formula	system	method	remark	energy of the substitutional Ag above the most stable state of Ag there [eV]	energy of the pair of substitutional Ag and a vacancy on Cu sites above the most stable state of Ag there [eV]	energy of the Ag interstitial or interstitialcy above the most stable state of Ag there [eV]
Ag diffusion along the coincidence interface of Cu(111) with N-terminated wurtzite AlN(000-1)	matched at 13:9 surface cells, rotated by 13.9°, AlN strained by -2.2% and -2.2%	DFT-PBEsol	the same calculation in r2SCAN missed its lab check; an idealized interface; the cell's two interfaces act on each other across the thin layer	0.04	0.47	0.00